DFT results

According to r²SCAN, an extra Br atom in amorphous W2N (mean over cells) (remark: not checked against measurements; a site's energy may be too low, if the glass itself settled; the glass itself settled at a saddle, which makes this unsure; a most stable site has a host atom moved to another place, and a lower one may have been missed; an unconverged hop may be higher; leaves out a cell with no converged saddle; a learned potential made the glass) has a zero-point vibrational correction to Ea for diffusion of 0.01 eV.